At the r2SCAN meta-GGA level, Ti2PbBaO6 [R3m, #160] shows a formation enthalpy of -2.97 eV atom⁻¹.